Simulation summary

LaInGeS₄ (P2₁, no. 4) was studied in r²SCAN+rVV10, where its calculated bandgap equals 1.7 eV.

EuGdSe₂ (R3̄m, no. 166) was studied in r²SCAN+rVV10, where its V_zz at the Eu nucleus equals -1.17 ×10²¹ V/m², its europium electric field gradient (EFG) asymmetry parameter equals 0.00, its size of the Eu NMR quadrupolar coupling C_Q equals 25.5 MHz, its highest pure quadrupole resonance frequency of europium equals 7.65 MHz, its V_zz at the Gd nucleus equals -0.31 ×10²¹ V/m² and its gadolinium electric field gradient (EFG) asymmetry parameter equals 0.00.

LaPtSi (P213) was studied in r²SCAN, where its V_zz at the La nucleus equals 1.37 ×10²¹ V/m², its lanthanum electric field gradient (EFG) asymmetry parameter equals 0.00, its size of the La NMR quadrupolar coupling C_Q equals 6.83 MHz, its highest pure quadrupole resonance frequency of lanthanum equals 1.46 MHz, its V_zz at the Si nucleus equals 1.01 ×10²¹ V/m² and its silicon electric field gradient (EFG) asymmetry parameter equals 0.00.

CaZr2Ir2 (I4/mmm) was studied in r²SCAN, where its size of the Zr NMR quadrupolar coupling C_Q equals 31.8 MHz and its highest pure quadrupole resonance frequency of zirconium equals 9.55 MHz.

Within r²SCAN, Sc₆In₂B (Fm3̄m, no. 225) is found to have a number of electrons in occupied 2p states per B atom of 2.8 and a band center ε_2p − E_F of occupied B states of -2.03 eV.

Within r²SCAN+rVV10, BaGdCuSe3 (Cmcm) is found to have an average electron effective mass of 0.61 m0.

C₁₁H₁₁NO₄ (P2₁, no. 4) was studied in r²SCAN+rVV10, where its number of electrons in occupied 2p states per C atom equals 2.6, its VBM-referenced center of mass of the occupied C 2p partial DOS equals -4.57 eV, its number of electrons in occupied 1s states per H atom equals 0.7, its VBM-referenced center of mass of the occupied H 1s partial DOS equals -5.23 eV, its number of electrons in occupied 2p states per O atom equals 4.4 and its VBM-referenced center of mass of the occupied O 2p partial DOS equals -3.69 eV.

Within r²SCAN shifted to the HSE06 gap, CaZnO₂ (Pna2₁, no. 33) is found to have a refractive index n_a at 589 nm of 1.88, a refractive index at 589 nm for light polarized along b of 1.85 and an index of refraction along c at a wavelength of 589 nm of 1.84.

Within r²SCAN, LaIrSi₂ (Cmcm, no. 63) is found to have a number of electrons in occupied 3p states per Si atom of 2.8 and a band center ε_3p − E_F of occupied Si states of -3.49 eV.

Within r²SCAN, Sr₂PdZn₄Ga₃ (P4̄m2, no. 115) is found to have a bare Drude plasma energy of 4.91 eV, a lowest principal unscreened plasma frequency of 3.53 eV, an energy of the lowest-lying plasmon of 11.97 eV, a plasmonic FOM (−Re ε/Im ε) at 633 nm of 0.36, a solar absorptance α_s (opaque) of 34 % and a light transmittance τ_v of a 10 nm layer of 25 %.

Within r²SCAN+rVV10, ZrSeS (P6₃mc, no. 186) is found to have a modulus of rigidity (G) of 21.1 GPa, a modulus of elasticity of 52.7 GPa, a Poisson's ratio of 0.25, a mass per unit volume of 4.56 g/cm³, a bulk modulus −V(∂P/∂V) of 27.8 GPa and a universal anisotropy index A^U of 6.5.

La₄Ti₅Te₃O₂₄ (P1, no. 1) was studied in r²SCAN, where its average Bader volume of La equals 18.7 Å3, its average Bader volume of Ti equals 7.0 Å3, its average Bader volume of Te equals 10.6 Å3 and its average Bader volume of O equals 14.1 Å3.

Within HSE, Na₃LiTi₂F₁₂ (P4̄2₁c, no. 114) is found to have a calculated bandgap of 7.2 eV.

Within r²SCAN shifted to the HSE06 gap, K2PuAs2O6 (C2/m) is found to have an absorption threshold for vertical transitions at α = 1 μm⁻¹ of 3.21 eV, a calculated absorption onset relative to the band gap of 0.37 eV, an absorption threshold for vertical transitions at α = 10 μm⁻¹ of 4.26 eV, a direct contribution to the absorption coefficient at 589 nm of 0.00 per μm and an ideal solar cell efficiency for a 0.5 μm thick absorber with direct absorption only of 2.4 %.

Within r²SCAN, Sc3Zr4Al (Immm) is found to have a B_0 of 79 GPa.

Ba₂RhCu (R3m, no. 160) was studied in r²SCAN+rVV10, where its CIE L* equals 72, its CIELAB a* equals -2, its yellowness (b*) equals -1 and its chroma in the CIE L*a*b* colour space equals 3.